Relaxed structures from a DFT study of a Ge dangling bond (backed by three Ge) near the interface of Al2O3 on Ge(001)

They can include metastable forms and reference structures, such as a clean host or a free molecule. Learned potentials proposed many of the starting structures, and made any amorphous part.

A reaction's end (Al52Ge96H6NO90, net moment 1 μB), relaxed in r2SCAN:
245
Lattice="11.3521 0 0 0 11.3521 0 0.9681 0.4424 29.8057" pbc="T T T"
O 8.526 8.761 0.075
Ge 5.027 10.604 0.404
Ge 2.067 1.973 0.509
Ge 4.402 4.246 0.478
Ge 7.478 1.445 0.677
Ge 10.593 4.91 0.724
Ge 1.078 6.564 0.814
Ge 7.463 7.464 0.841
Ge 9.879 9.727 0.879
Ge 3.358 0.344 1.874
Ge 5.979 2.961 1.909
Ge 0.295 3.054 1.889
Ge 3.082 5.763 1.949
Ge 5.828 8.831 1.959
Ge 8.852 5.88 2.099
Ge 0.243 8.498 2.073
Ge 8.774 0.093 2.179
Ge 1.758 10.161 3.206
Ge 4.466 7.292 3.318
Ge 10.284 1.591 3.37
Ge 1.753 4.33 3.445
Ge 7.337 4.444 3.358
Ge 4.632 1.628 3.485
Ge 7.328 10.034 3.526
Ge 10.186 7.262 3.617
Ge 3.077 8.719 4.739
Ge 0.362 0.173 4.757
Ge 8.796 3.009 4.758
Ge 5.932 5.892 4.763
Ge 5.98 0.17 4.889
Ge 3.159 2.98 4.888
Ge 0.316 5.779 4.855
Ge 8.768 8.688 4.959
Ge 7.413 1.609 6.248
Ge 10.207 4.4 6.233
Ge 4.554 4.471 6.235
Ge 1.695 7.288 6.214
Ge 4.51 10.099 6.216
Ge 10.251 10.152 6.233
Ge 1.729 1.561 6.271
Ge 7.338 7.244 6.289
Ge 0.275 3 7.648
Ge 5.969 3.03 7.639
Ge 3.119 5.875 7.633
Ge 0.267 8.683 7.639
Ge 3.136 0.145 7.677
Ge 8.831 0.203 7.659
Ge 8.802 5.827 7.657
Ge 5.929 8.712 7.651
Ge 4.517 7.3 9.048
Ge 4.556 1.599 9.076
Ge 10.226 1.611 9.09
Ge 1.695 4.449 9.06
Ge 7.394 4.419 9.069
Ge 10.205 7.267 9.089
Ge 1.686 10.093 9.054
Ge 7.384 10.127 9.062
Ge 5.971 5.892 10.398
Ge 5.998 0.207 10.506
Ge 11.651 0.182 10.455
Ge 3.071 2.979 10.471
Ge 8.805 3.019 10.504
Ge 11.637 5.853 10.518
Ge 3.078 8.679 10.468
Ge 8.767 8.688 10.494
Ge 4.527 4.489 11.744
Ge 4.497 10.119 11.828
Ge 10.216 10.158 11.849
Ge 10.235 4.4 11.942
Ge 7.33 7.254 11.908
Ge 1.646 1.573 11.959
Ge 7.428 1.619 11.97
Ge 1.68 7.314 11.957
Ge 5.955 3.188 13.194
Ge 3.149 5.817 13.247
Ge 5.823 8.671 13.25
Ge 8.795 5.836 13.297
Ge 11.606 8.815 13.333
Ge 3.089 11.464 13.309
Ge 8.937 0.206 13.38
Ge 11.516 2.889 13.444
Ge 4.576 1.663 14.491
Ge 7.326 10.096 14.512
Ge 1.749 4.358 14.628
Ge 10.155 7.365 14.664
Ge 7.463 4.364 14.772
Ge 4.452 7.238 14.762
Ge 1.654 10.181 14.902
Ge 10.116 1.633 15.169
Ge 6.393 0.642 15.665
Ge 11.666 5.885 15.82
Ge 6.253 6.087 15.974
Ge 8.512 8.632 16.015
Ge 3.083 2.841 16.067
Ge 2.696 8.324 16.159
Ge 7.96 2.486 16.385
Ge 0.576 0.416 16.577
O 7.449 7.279 16.678
H 4.354 11.13 16.816
O 1.387 7.043 16.851
H 10.939 5.166 16.97
O 1.798 1.891 17.092
N 5.306 11.332 17.102
O 6.38 3.075 17.413
O 9.006 9.581 17.379
H 5.764 10.431 17.375
O 3.442 9.062 17.541
O 3.607 3.53 17.636
O 5.797 5.839 17.72
H 5.365 0.627 17.992
O 8.711 2.274 18.098
O 11.777 10.921 18.087
O 6.293 9.117 18.164
Al 5.266 4.219 18.396
Al 6.592 7.359 18.535
Al 1.857 3.112 18.574
Al 0.984 6.706 18.606
O 1.695 5.045 18.823
Al 4.633 9.037 18.773
Al 7.076 2.385 19.008
O 11.425 3.007 19
Al 8.48 9.36 19.038
O 5.826 1.186 19.236
O 10.742 6.152 19.343
O 1.312 8.24 19.283
O 8.141 7.602 19.379
Al 11.774 9.726 19.403
Al 9.878 2.173 19.557
O 5.058 7.594 19.649
O 6.613 3.917 19.745
O 4.379 4.741 19.837
O 10.127 9.111 19.83
Al 11.207 4.526 20.049
O 4.429 10.347 19.954
O 7.724 10.59 20.065
O 2.513 2.967 20.23
Al 2.721 4.885 20.349
Al 9.807 7.383 20.345
Al 6.035 11.178 20.257
O 8.091 1.842 20.393
O 10.257 0.65 20.571
O 9.776 3.685 20.699
O 1.369 10.665 20.724
O 2.976 6.513 21.137
Al 3.094 10.442 21.146
Al 5.634 4.388 21.154
O 1.065 4.926 21.294
Al 4.533 7.438 21.348
Al 8.536 11.632 21.392
Al 8.425 3.074 21.646
Al 11.616 0.412 21.672
O 11.165 7.335 21.731
O 5.664 6.071 21.752
O 8.779 6.939 21.812
Al 2.733 2.357 21.886
Al 1.4 6.577 21.941
O 3.463 0.622 22.044
O 3.512 8.951 22.039
O 6.279 11.485 22.004
O 4.587 3.251 22.075
O 6.253 8.474 22.131
O 0.973 1.868 22.331
Al 7.084 6.939 22.302
O 7.282 4.179 22.356
O 8.835 1.628 22.611
O 8.506 10.296 22.701
Al 4.926 0.573 23.087
Al 10.034 7.07 23.071
Al 6.773 9.816 23.154
O 11.275 10.862 23.173
O 2.588 3.225 23.502
O 1.713 6.696 23.603
Al 4.31 3.43 23.827
Al 3.854 9.038 23.794
O 5.122 10.344 23.881
O 7.427 6.413 23.967
Al 9.77 10.219 24.004
Al 0.908 2.672 24.065
Al 7.126 4.555 24.116
O 10.388 5.754 24.238
O 10.006 8.422 24.191
O 4.845 1.801 24.334
Al 8.876 1.806 24.327
O 10.304 2.871 24.445
O 4.456 7.555 24.367
O 5.32 4.745 24.534
O 7.382 2.738 24.591
Al 1.052 10.895 24.581
Al 12.135 5.902 24.738
O 2.593 10.001 24.653
O 7.151 9.085 24.861
O 9.03 11.534 25.022
O 1.329 1.215 25.067
O 0.89 4.217 25.187
Al 9.94 4.379 25.406
Al 4.917 6.315 25.445
Al 7.667 7.434 25.396
O 11.215 10.045 25.595
O 8.164 4.694 25.691
Al 10.732 8.233 25.961
Al 5.187 1.447 26.081
O 12.024 6.956 26.154
O 6.59 11.706 26.203
Al 6.437 9.948 26.3
Al 7.313 3.224 26.352
O 9.065 7.616 26.435
Al 3.249 10.131 26.383
O 3.734 0.558 26.473
O 6.353 6.859 26.476
O 2.779 3.081 26.66
O 3.777 5.863 26.716
Al 2.139 1.426 26.785
O 5.668 2.959 26.838
Al 8.403 11.654 26.765
O 8.531 2.127 26.912
Al 0.924 3.823 26.967
O 2.765 8.486 26.959
O 4.886 9.572 26.954
O 10.464 4.043 27.057
O 1.701 10.953 27.233
Al 2.153 6.816 27.278
O 7.93 9.936 27.346
O 11.947 2.152 27.497
Al 11.276 10.556 27.459
Al 3.476 4.336 27.616
O 9.994 11.726 27.601
O 10.736 8.886 27.674
Al 10.154 2.263 27.779
O 1.786 5.072 27.871
Al 9.005 8.649 27.976
Al 6.415 6.811 28.287
Al 3.894 8.593 28.435
O 6.255 5.173 28.865
O 8.016 7.443 28.914
H 5.544 10.56 28.858
O 2.627 1.356 28.974
O 2.566 7.313 28.973
Al 2.149 11.034 29.007
O 5.267 7.78 29.07
H 10.975 5.103 29.153
O 11.785 10.794 29.312
O 9.618 2.614 29.431
O 3.97 3.778 29.353
O 3.314 9.909 29.444
O 7.331 0.771 29.633

A reaction's end (Al52Ge96H6NO90, net moment 1 μB), relaxed in r2SCAN:
245
Lattice="11.3521 0 0 0 11.3521 0 0.9681 0.4424 29.8057" pbc="T T T"
O 8.536 8.753 0.073
Ge 5.029 10.591 0.413
Ge 2.068 1.968 0.514
Ge 4.404 4.243 0.49
Ge 7.48 1.437 0.682
Ge 10.596 4.895 0.731
Ge 1.08 6.553 0.818
Ge 7.47 7.456 0.834
Ge 9.886 9.719 0.879
Ge 3.356 0.33 1.882
Ge 5.977 2.944 1.92
Ge 0.296 3.04 1.902
Ge 3.079 5.749 1.963
Ge 5.832 8.812 1.965
Ge 8.849 5.864 2.1
Ge 0.242 8.482 2.081
Ge 8.773 0.077 2.185
Ge 1.758 10.139 3.217
Ge 4.469 7.273 3.33
Ge 10.284 1.569 3.381
Ge 7.338 4.425 3.367
Ge 4.63 1.606 3.497
Ge 1.752 4.311 3.46
Ge 7.329 10.013 3.535
Ge 10.183 7.241 3.624
Ge 0.358 0.148 4.771
Ge 8.795 2.986 4.771
Ge 5.929 5.866 4.776
Ge 3.078 8.695 4.755
Ge 5.973 0.14 4.905
Ge 3.154 2.953 4.903
Ge 0.308 5.754 4.869
Ge 8.764 8.659 4.97
Ge 4.551 4.44 6.249
Ge 1.692 7.258 6.226
Ge 4.505 10.066 6.243
Ge 10.247 10.119 6.246
Ge 1.724 1.53 6.287
Ge 7.411 1.578 6.258
Ge 10.205 4.369 6.253
Ge 7.336 7.212 6.304
Ge 3.113 5.842 7.649
Ge 8.825 0.167 7.674
Ge 0.269 2.961 7.67
Ge 5.963 2.994 7.654
Ge 8.792 5.789 7.678
Ge 0.263 8.65 7.656
Ge 5.924 8.668 7.677
Ge 3.122 11.461 7.701
Ge 4.551 1.559 9.093
Ge 10.219 1.565 9.111
Ge 1.693 4.409 9.077
Ge 7.386 4.373 9.091
Ge 4.512 7.249 9.078
Ge 10.199 7.23 9.103
Ge 1.671 10.056 9.086
Ge 7.378 10.089 9.08
Ge 5.952 5.823 10.435
Ge 5.99 0.165 10.527
Ge 3.066 2.935 10.491
Ge 8.79 2.961 10.525
Ge 11.63 5.813 10.531
Ge 3.079 8.644 10.488
Ge 8.762 8.648 10.511
Ge 11.624 11.483 10.499
Ge 4.529 4.4 11.805
Ge 10.223 4.351 11.942
Ge 7.32 7.207 11.912
Ge 4.491 10.082 11.86
Ge 10.171 10.117 11.909
Ge 1.644 1.526 11.977
Ge 7.411 1.564 12.002
Ge 1.678 7.276 11.964
Ge 5.949 3.087 13.278
Ge 3.138 5.772 13.257
Ge 8.766 5.767 13.292
Ge 5.834 8.632 13.27
Ge 11.606 8.768 13.349
Ge 11.495 2.837 13.445
Ge 3.105 11.447 13.35
Ge 8.859 11.5 13.458
Ge 4.642 1.525 14.629
Ge 1.749 4.292 14.618
Ge 10.14 7.296 14.629
Ge 7.262 10.03 14.638
Ge 7.49 4.271 14.81
Ge 4.49 7.168 14.756
Ge 1.655 10.153 14.914
Ge 10.057 1.617 15.178
Ge 11.657 5.83 15.778
Ge 6.288 6.019 15.984
Ge 8.555 8.555 16.026
Ge 6.192 0.322 16.06
Ge 3.1 2.806 16.068
Ge 2.735 8.275 16.123
Ge 7.834 2.333 16.429
Ge 0.552 0.442 16.538
O 7.481 7.207 16.688
O 1.378 7.027 16.791
H 3.93 11.238 16.898
H 10.957 5.17 16.987
O 1.779 1.891 17.079
N 4.839 11.087 17.328
O 6.348 3.089 17.423
O 9.185 9.431 17.382
O 3.581 3.532 17.638
O 5.777 5.838 17.718
O 3.331 8.793 17.698
H 4.966 0.482 18.058
O 8.691 2.288 18.102
O 6.582 9.172 18.136
O 11.757 11.007 18.084
Al 5.248 4.225 18.392
Al 0.908 6.662 18.507
Al 6.587 7.369 18.529
Al 4.837 9.389 18.482
Al 1.845 3.109 18.555
H 2.129 8.588 18.623
O 1.666 5.061 18.783
Al 7.06 2.407 19.027
O 11.414 3.029 18.998
Al 8.341 9.355 18.957
O 1.249 8.349 19.08
O 5.815 1.234 19.269
O 10.746 6.198 19.352
O 8.135 7.564 19.402
Al 11.621 9.885 19.413
Al 9.863 2.196 19.547
O 5.087 7.819 19.497
O 6.601 3.948 19.747
O 4.367 4.794 19.82
O 10.082 9.132 19.84
O 4.484 10.396 19.959
Al 11.207 4.543 20.052
O 7.741 10.629 20.074
O 2.51 3.001 20.209
Al 2.708 4.929 20.296
Al 9.748 7.417 20.338
Al 6.062 11.249 20.291
O 8.111 1.871 20.398
O 10.29 0.652 20.551
O 9.773 3.722 20.699
O 1.378 10.678 20.701
O 2.922 6.63 20.975
Al 5.627 4.454 21.14
Al 3.135 10.491 21.114
Al 4.525 7.544 21.153
O 1.086 4.95 21.276
Al 8.566 11.649 21.388
Al 8.418 3.111 21.646
O 5.649 6.175 21.647
Al 11.642 0.448 21.678
O 11.19 7.372 21.708
O 8.784 6.968 21.834
Al 2.746 2.412 21.875
Al 1.416 6.599 21.92
O 3.474 0.667 22.033
O 3.524 8.986 22.004
O 6.31 11.54 22.04
O 4.568 3.328 22.067
O 6.285 8.554 22.112
O 0.986 1.909 22.322
O 7.263 4.226 22.34
Al 7.068 7.005 22.284
O 8.871 1.664 22.601
O 8.538 10.333 22.707
Al 4.929 0.604 23.093
Al 10.061 7.106 23.057
Al 6.796 9.871 23.154
O 11.305 10.891 23.169
O 2.591 3.256 23.507
O 1.773 6.668 23.573
Al 4.31 3.47 23.826
Al 3.876 9.056 23.763
O 5.126 10.375 23.879
O 7.393 6.45 23.952
Al 9.797 10.251 24.006
Al 0.918 2.696 24.069
Al 7.128 4.596 24.105
O 10.416 5.784 24.22
O 10.039 8.452 24.181
O 4.851 1.842 24.328
Al 8.895 1.836 24.318
O 10.323 2.899 24.442
O 4.462 7.601 24.406
O 5.322 4.779 24.531
O 7.4 2.772 24.571
O 2.608 10.011 24.643
Al 1.075 10.917 24.583
Al 0.813 5.923 24.722
O 7.161 9.118 24.86
O 9.047 11.565 25.017
O 1.343 1.238 25.067
O 0.897 4.243 25.193
Al 9.962 4.411 25.399
Al 7.662 7.46 25.387
Al 4.922 6.343 25.454
O 11.224 10.074 25.59
O 8.181 4.727 25.671
Al 10.742 8.254 25.95
Al 5.196 1.473 26.074
O 12.048 6.986 26.131
O 6.599 11.73 26.194
Al 7.33 3.251 26.333
Al 6.444 9.971 26.3
O 9.071 7.637 26.415
Al 3.267 10.143 26.373
O 3.743 0.578 26.464
O 6.362 6.876 26.482
O 2.785 3.101 26.67
O 3.784 5.882 26.726
Al 2.149 1.444 26.791
O 5.687 2.983 26.826
Al 8.413 11.676 26.756
O 8.542 2.151 26.899
Al 0.927 3.844 26.971
O 2.774 8.509 26.972
O 4.897 9.596 26.966
O 10.468 4.066 27.056
O 1.71 10.968 27.23
Al 2.161 6.838 27.279
O 7.94 9.957 27.342
O 11.951 2.172 27.498
Al 11.281 10.574 27.456
Al 3.475 4.358 27.629
O 10 11.745 27.6
O 10.74 8.902 27.663
Al 10.157 2.281 27.778
O 1.786 5.096 27.874
Al 9.008 8.661 27.964
Al 6.415 6.821 28.292
Al 3.898 8.612 28.447
O 6.252 5.185 28.88
O 8.022 7.45 28.902
H 5.554 10.551 28.864
O 2.63 1.362 28.97
O 2.566 7.328 28.981
Al 2.153 11.039 29.005
O 5.27 7.793 29.076
H 10.98 5.08 29.161
O 11.788 10.796 29.313
O 9.611 2.616 29.432
O 3.967 3.781 29.363
O 3.318 9.922 29.462
O 7.33 0.762 29.645

A reaction's end (Al52Ge96H6NO90, net moment 1 μB), relaxed in r2SCAN:
245
Lattice="11.3521 0 0 0 11.3521 0 0.9681 0.4424 29.8057" pbc="T T T"
O 8.53 8.749 0.082
Ge 5.018 10.583 0.412
Ge 2.063 1.962 0.521
Ge 4.4 4.235 0.492
Ge 7.479 1.43 0.683
Ge 10.591 4.885 0.724
Ge 1.075 6.544 0.814
Ge 7.464 7.449 0.83
Ge 9.882 9.712 0.88
Ge 3.353 0.322 1.888
Ge 5.974 2.935 1.923
Ge 0.291 3.036 1.905
Ge 3.073 5.74 1.962
Ge 5.823 8.802 1.961
Ge 8.845 5.856 2.097
Ge 0.238 8.473 2.08
Ge 8.768 0.068 2.188
Ge 1.752 10.128 3.218
Ge 4.463 7.262 3.328
Ge 10.28 1.561 3.381
Ge 7.336 4.417 3.367
Ge 4.628 1.595 3.502
Ge 1.748 4.304 3.462
Ge 7.32 10.001 3.532
Ge 10.178 7.23 3.623
Ge 0.353 0.139 4.772
Ge 8.795 2.98 4.774
Ge 5.925 5.858 4.776
Ge 3.075 8.685 4.757
Ge 5.968 0.125 4.909
Ge 3.149 2.943 4.903
Ge 0.302 5.744 4.87
Ge 8.756 8.648 4.968
Ge 4.547 4.429 6.247
Ge 1.685 7.246 6.227
Ge 4.5 10.049 6.249
Ge 10.238 10.11 6.243
Ge 1.721 1.519 6.289
Ge 7.409 1.566 6.254
Ge 10.206 4.359 6.261
Ge 7.33 7.202 6.305
Ge 5.959 2.976 7.647
Ge 8.825 0.165 7.675
Ge 0.271 2.95 7.68
Ge 3.11 5.833 7.65
Ge 8.785 5.778 7.678
Ge 0.254 8.641 7.653
Ge 5.922 8.654 7.686
Ge 3.111 11.443 7.702
Ge 4.546 1.538 9.084
Ge 10.221 1.556 9.124
Ge 1.7 4.398 9.087
Ge 7.382 4.351 9.082
Ge 4.505 7.235 9.085
Ge 10.19 7.222 9.1
Ge 1.652 10.044 9.091
Ge 7.375 10.092 9.078
Ge 5.943 5.785 10.427
Ge 5.982 0.16 10.532
Ge 3.077 2.909 10.496
Ge 8.788 2.955 10.53
Ge 11.626 5.807 10.525
Ge 3.065 8.635 10.486
Ge 8.767 8.661 10.505
Ge 11.615 11.47 10.523
Ge 4.552 4.347 11.821
Ge 10.228 4.344 11.942
Ge 7.314 7.199 11.856
Ge 4.473 10.077 11.855
Ge 10.168 10.103 11.949
Ge 1.651 1.509 11.992
Ge 7.414 1.556 12.01
Ge 1.673 7.26 11.963
Ge 3.116 5.71 13.217
Ge 8.808 5.845 13.243
Ge 5.785 8.559 13.209
Ge 6 3.073 13.335
Ge 11.629 8.769 13.378
Ge 3.121 11.448 13.386
Ge 11.486 2.822 13.452
Ge 8.799 11.471 13.487
Ge 1.724 4.288 14.625
Ge 7.195 9.932 14.589
Ge 4.647 1.544 14.689
Ge 4.383 7.156 14.697
Ge 10.156 7.31 14.657
Ge 7.486 4.467 14.768
Ge 1.653 10.164 14.962
Ge 10.036 1.578 15.181
Ge 11.641 5.815 15.816
Ge 6.205 6.113 15.976
Ge 8.542 8.565 16.028
Ge 3.084 2.821 16.086
Ge 2.697 8.235 16.144
Ge 5.935 11.372 16.054
Ge 8.034 2.723 16.45
Ge 0.541 0.453 16.596
O 7.442 7.249 16.68
H 7.092 0.687 16.813
O 1.352 7.006 16.788
H 10.921 5.098 16.97
H 3.7 11.096 16.998
O 1.765 1.93 17.101
O 9.155 9.492 17.35
O 6.42 3.093 17.354
N 4.638 10.983 17.372
O 3.619 3.537 17.634
O 3.601 8.486 17.564
O 5.787 5.843 17.712
H 4.834 0.42 18.035
O 8.768 2.465 18.123
O 11.757 11.017 18.122
O 6.567 9.207 18.156
Al 5.257 4.239 18.389
Al 6.604 7.394 18.545
Al 4.806 9.309 18.527
Al 1.849 3.168 18.585
Al 0.991 6.753 18.58
O 1.713 5.092 18.792
Al 7.077 2.388 18.994
O 11.432 3.074 19.026
Al 8.37 9.378 18.964
O 5.839 1.195 19.183
O 1.25 8.322 19.182
O 10.758 6.197 19.339
O 8.167 7.579 19.371
Al 11.707 9.779 19.406
Al 9.901 2.244 19.594
O 5.15 7.8 19.566
O 6.582 3.917 19.713
O 4.38 4.8 19.818
O 10.07 9.177 19.835
O 4.475 10.376 19.969
Al 11.206 4.591 20.073
O 7.746 10.642 20.073
O 2.524 3.02 20.225
Al 2.728 4.954 20.323
Al 9.793 7.444 20.32
Al 6.056 11.235 20.257
O 8.12 1.882 20.371
O 10.286 0.704 20.577
O 9.787 3.742 20.742
O 1.378 10.692 20.715
Al 5.631 4.444 21.132
O 2.979 6.611 21.051
Al 3.119 10.471 21.113
Al 4.558 7.543 21.207
O 1.095 4.989 21.284
Al 8.571 11.653 21.375
Al 8.415 3.108 21.644
Al 11.646 0.443 21.67
O 5.675 6.152 21.668
O 11.188 7.394 21.717
O 8.792 6.981 21.815
Al 2.744 2.404 21.878
Al 1.43 6.649 21.918
O 3.466 0.662 22.032
O 3.524 8.988 22.027
O 6.288 11.533 22.013
O 4.579 3.316 22.064
O 6.271 8.535 22.133
O 0.985 1.908 22.328
O 7.258 4.213 22.336
Al 7.087 6.997 22.281
O 8.831 1.662 22.599
O 8.524 10.338 22.705
Al 4.923 0.602 23.08
Al 10.058 7.111 23.051
Al 6.786 9.872 23.147
O 11.291 10.896 23.172
O 2.594 3.257 23.508
O 1.747 6.712 23.585
Al 4.315 3.467 23.817
Al 3.873 9.062 23.774
O 5.129 10.382 23.889
O 7.408 6.444 23.951
Al 9.784 10.251 23.999
Al 0.917 2.696 24.061
Al 7.126 4.592 24.101
O 10.405 5.788 24.223
O 10.026 8.454 24.186
O 4.848 1.837 24.325
Al 8.884 1.834 24.312
O 10.312 2.896 24.441
O 4.459 7.607 24.423
O 5.322 4.778 24.532
O 7.392 2.77 24.58
Al 1.067 10.915 24.575
Al 0.802 5.928 24.717
O 2.604 10.016 24.652
O 7.157 9.116 24.862
O 9.041 11.567 25.021
O 1.335 1.237 25.067
O 0.891 4.245 25.189
Al 9.956 4.41 25.396
Al 7.662 7.458 25.383
Al 4.92 6.339 25.454
O 11.226 10.071 25.595
O 8.175 4.723 25.676
Al 10.738 8.253 25.948
Al 5.189 1.474 26.069
O 12.039 6.979 26.141
O 6.591 11.73 26.2
Al 7.321 3.251 26.337
Al 6.436 9.971 26.294
O 9.066 7.634 26.419
Al 3.261 10.143 26.375
O 3.738 0.577 26.469
O 6.362 6.872 26.483
O 2.778 3.096 26.669
O 3.786 5.877 26.732
Al 2.139 1.44 26.778
O 5.674 2.986 26.83
Al 8.405 11.677 26.757
O 8.526 2.151 26.922
Al 0.925 3.84 26.966
O 2.769 8.508 26.978
O 4.893 9.598 26.979
O 10.465 4.06 27.056
O 1.706 10.968 27.238
Al 2.158 6.833 27.277
O 7.93 9.958 27.346
Al 11.275 10.572 27.449
O 11.948 2.169 27.502
Al 3.477 4.348 27.624
O 9.995 11.744 27.602
O 10.731 8.903 27.667
Al 10.153 2.28 27.778
O 1.787 5.088 27.877
Al 9 8.659 27.956
Al 6.409 6.818 28.29
Al 3.897 8.611 28.447
O 6.252 5.184 28.89
O 8.017 7.448 28.904
H 5.545 10.55 28.86
O 2.625 1.355 28.988
O 2.563 7.322 28.983
Al 2.147 11.033 29.006
O 5.266 7.787 29.083
H 10.973 5.062 29.156
O 11.783 10.793 29.319
O 9.616 2.609 29.442
O 3.965 3.771 29.372
O 3.31 9.915 29.473
O 7.323 0.755 29.658
